Simulation summary

In migration along the hcp Ru (11-22)[1-100] symmetric tilt GB | DFT-PBEsol (remark: the same calculation in r2SCAN missed its lab check) | segregation energy from the Ru lattice interior, most stable bulk site as reference (negative = stable segregation): -0.61 eV